When TaW7 in Cmmm is calculated with AM05 (remark: doubtful: it includes the strain energy of another functional's geometry), the structural energy difference relative to the Immm form is 0.25 meV per atom.